Computed values

Calculations on In₂GeSiO₇ (Cm, #8) with DFT-PBEsol (remark: doubtful) yield a harmonic mean of the directional hole effective masses of 2.295 m_e.